DFT results

When Co$_{2}$SrSi$_{2}$ (space group Cmcm) is calculated with r2SCAN meta-GGA, the field gradient Vzz (Sr) is -9.07 ×10²¹ V/m², the field gradient's asymmetry (Sr) is 0.36, the quadrupole coupling size (Sr) is 66.9 MHz, the highest NQR line (Sr) is 11.0 MHz, the field gradient Vzz (Co) is 4.69 ×10²¹ V/m² and the field gradient's asymmetry (Co) is 0.54.